DFT (r2SCAN) gives W substituted at the Ni position in non-crystalline Ni60Nb40 (averaged over sites) (remark: a learned potential made the glass) a net Bader charge of W of -0.21 e, a QTAIM atomic volume of W of 17.4 Å3, a W magnetic moment of 0.0 μ_B and a nearest-neighbor distance of W of 2.47 Å.
one-shot HSE06 on r2SCAN+rVV10 orbitals and geometries predicts that a vacuum-separated ZrO2 (001) slab containing 4 cation planes and constructed from the nonpolar orthorhombic structure (space group Pbcn) (Miller indices referred to a 5.0 × 5.6 × 5.2 Å cell, clean surface) (remark: not checked against measurements; the Pbcn crystal isn't quite a minimum; the film left that phase as it relaxed, and what it became depends on the search) has a surface excess energy per unit area relative to the parent crystal, averaged over both sides of 1.307 J/m^2 and an energy difference E − E_m (m: bulk monoclinic P21/c phase) of 684.4 meV per cation.
r2SCAN+rVV10 predicts that a surface O atom (bonded to Ga, and to Si of the adsorbate; level with the adsorbate-free surface's top heavy atom) beside the adsorbed product of the step O-SiH3* + H2O → O-SiH2(OH)* + H2 (earlier: SiH3(NiPr2) binds at O-H and loses NiPr2 as HNiPr2) on amorphous InGaZnO4 with 6.9 OH groups/nm² (areal coverage of 0.86 per square nanometer) (remark: one small patch, and a learned potential made the glass; the surface is metastable, as it has a lower form; the product may have lower forms) has a bond distance R(O–Ga) of 1.79 Å and a substrate–adsorbate bond distance d(O–Si) of 1.62 Å.
RPBE gives Co_Ni at the Σ5 (310)[001] STGB of CsCl-type NiAl (0.78 nm² per solute atom) (remark: not checked against measurements) a free-surface minus interface segregation energy per solute atom (Rice-Wang, negative = embrittling), with the most stable site on either fracture surface of 0.05 eV.
r2SCAN with semicore states predicts that an O atom (bonded to 1 In and 3 Zn at 1.88 to 2.28 Å) in amorphous ternary oxide containing indium and zinc in a mole ratio of 1 to 3 (defect-free quenched configuration #3) (remark: such values missed their lab check; a learned potential made the glass) has a ¹⁷O QCC (C_Q) of 2.99 MHz.
PBEsol on rescaled r2SCAN geometries gives a suspended 0.98 nm diameter [111]-oriented nanowire of CoSi [P213, no. 198] (54 atoms/cell, cell formula Co27Si27) (remark: this method missed its lab check on elements' work functions; partly reconstructed from the ideal cut) a WF of 4.74 eV.
detailed balance with unit sticking on optB88-vdW//rev-vdW-DF2 gives surface-bound Al(CH3)ClI on aluminum-terminated Al3Ti(110) (remark: the same calculation in rev-vdW-DF2 missed its lab check on binding energies; some starts fell apart, so it may be short-lived) a log10(k_d/s⁻¹) for desorption at 200 °C of -1.8, a log10(k_d/s⁻¹) for desorption at 300 °C of 1.5 and a log10(k_d/s⁻¹) for desorption at 400 °C of 3.8.
binary-encounter-Bethe (BEB) theory on Hartree-Fock orbitals with an ωB97M-V threshold gives gaseous In(O2CH) (name: (formato)indium) (remark: not checked against measurements) a total electron-impact ionization cross section at 70 eV of 8.22 Å², a total electron-impact ionization cross section at 100 eV of 8.35 Å², a total electron-impact ionization cross section at 200 eV of 7.18 Å², a total electron-impact ionization cross section at 500 eV of 4.56 Å² and a total electron-impact ionization cross section at 1000 eV of 2.86 Å².